First-principles data

According to HSE06//r2SCAN+rVV10, the reaction Cl(g) → Cl(surface) on 14.9 Cl/nm² adsorbed on the initially bare 4H-SiC (11-20) surface (1.07 nm² cell) (remark: r2SCAN+rVV10 missed its lab check on metals; a rebuilt layer, which a real surface needn't reach) has an average reaction energy from zero to this coverage of -2.99 eV.
According to rev-vdW-DF2, the breakup of surface-bound CH<sub>3</sub>NCH<sub>2</sub> into an adsorbed CH<sub>3</sub>NCH fragment and one hydrogen adatom on the scandium/silicon-terminated (010) face of ScSi (c the shortest axis, b the longest) has a transition-state C–H bond length for the bond being broken of 1.79 angstrom, a magnitude of the imaginary frequency at the transition state in the rigid-slab approximation of 725 cm-1, a transition-state net Bader charge of the adsorbate of -1.21 e and a zero-point energy correction to the forward activation energy of -0.14 eV.